formula, space group, case, functional, theoretical band gap [eV]
MgZnSe2, #8, "uniaxial [001] strain of +2.4%, laterally clamped", HSE06@PBE, 2.70
HfW2Ti5C8, #12, [010]–[001] shear strain: +1.12%, r2SCAN, 0.00
EuAu3, #225, -, PBEsol, 0.00
MgNi4S6, #148, "uniaxial [0001] strain of -1.5%, laterally clamped", SCAN, 0.00